Computed values

With r2SCAN+U, we obtain for MnTi₂GeO₆ (space group R3, no. 146) a largest gap in the phonon spectrum of 13 cm-1.